First-principles data

[LDA] MgSnO₂ (space group R3m, #160), using the MgZnO₂ cell parameters: electronic density of states near the Fermi level (within about 0.2 eV) = 0.184 states/eV per atom, average electron speed at the Fermi level = 4.654 10⁵ m/s
[PBEsol] B1 potassium bromide: birefringence Δn (ne − no) = 0.000
[r2SCAN] ordered Ga₀.₅Al₀.₅P (space group P3m1, #156), (0001)-plane biaxial strain: +1%: strain energy = 2.598 meV atom⁻¹, average in-plane stress (tensile positive) = 2.023 GPa
[GLLB-SC] cubic zinc telluride, under uniaxial strain of +2% in the [111] direction: CBM effective mass = 0.10 m_e [experimental value: unstrained ZnTe (cubic, F-43m): electron mass = 0.122 m_e]
[LDA] fcc copper, (001)-plane biaxial strain: -1.5%: resistivity–mean free path product in the basal plane = 6.293 10⁻¹⁶ Ω m², product of resistivity and electron mean free path along the c direction = 6.176 10⁻¹⁶ Ω m², strain energy = 3.292 meV atom⁻¹, average in-plane stress (tensile positive) = -3.135 GPa
[PET-OMAD-S (machine-learned potential)] Mo₂AsB (space group P6̄m2, #187): C44 = 184.7 GPa, ν (Hill average) = 0.241, polycrystalline P-wave velocity = 6.855 km/s, shear sound speed (polycrystalline) = 4.005 km/s, θD from the mean sound velocity = 558.5 K
[PBEsol] ordered LiAl₀.₅Ga₀.₅Te₂ (space group I4̄, #82): mh* (harmonic average over directions) = 0.378 m_e, G_VRH = 12.33 GPa, Hill-averaged Young's modulus = 32.50 GPa, highest Γ-point phonon frequency of the simulation cell = 323.7 cm⁻¹, enthalpy of mixing ΔH_mix from the I4̄2d end members LiGaTe₂ and LiAlTe₂ = 0.738 meV atom⁻¹, ν (Hill average) = 0.318
[r2SCAN] white tin (tin), (001)-plane biaxial strain: -1.6%: electronic density of states near the Fermi level (within about 0.2 eV) = 0.414 states/eV per atom, average electron speed at the Fermi level = 13.64 10⁵ m/s, directionally averaged bare plasma frequency = 9.140 eV, ab-plane unscreened plasma frequency = 9.345 eV, bare c-axis plasma frequency ωp,c = 8.718 eV, directionally averaged resistivity–mean free path product = 8.700 10⁻¹⁶ Ω m²
[GW (G0W0 from PBEsol)] B₂PSb (space group P4̄m2, #115), under 2 GPa pressure: calculated band-gap energy = 1.09 eV
[PBEsol] ScGaN2 (space group P3m1), -1% biaxial strain in the (0001) plane: polycrystalline P-wave velocity = 7.198 km/s, shear sound speed (polycrystalline) = 3.517 km/s, θD from the mean sound velocity = 504.8 K
[PBEsol] cesium auride (CsAu) (space group Pm3̄m, #221), +2.4% (110) biaxial strain, out-of-plane dimension fixed (remark: doubtful): CBM effective mass = 0.23 m_e
[WC] fluorite-type AuIn₂: electronic density of states near the Fermi level (within about 0.2 eV) = 0.346 states/eV per atom, average electron speed at the Fermi level = 11.62 10⁵ m/s
[WC] Hf2N2S (space group P-3m1), at 9 GPa: calculated band-gap energy = 0.80 eV
[HSE06] SnGeSi₄ (space group I4̄m2, #119), (001)-plane biaxial strain: +1.5%: calculated band-gap energy = 0.77 eV
[PBEsol] Ag₃Ga (space group P3̄m1, #164): mean atomic volume = 16.5 Å³/atom
[PBEsol] cubic perovskite cesium germanium tribromide, using the CsCdBr₃ cell parameters: calculated band-gap energy = 0.38 eV